First-principles data

## monoclinic Ag1 La2 Si1 (P21/m)
DFT-PBEsol results
elastic Debye temperature: 194.0 K

## orthorhombic Cl4 H2 Li1 Rb1 (I222)
DFT-PBEsol results
elastic Debye temperature: 202.1 K

## Sr2IrBiO6 (P-1)
MACE-MPA-0 (machine-learned potential) results
remark: not the ground state; doubtful
elastic Debye temperature: 279.7 K

## triclinic Ba4 Ge1 O12 Sn3 (P1)
SevenNet-0+D3(BJ) (machine-learned potential) results
elastic Debye temperature: 275.4 K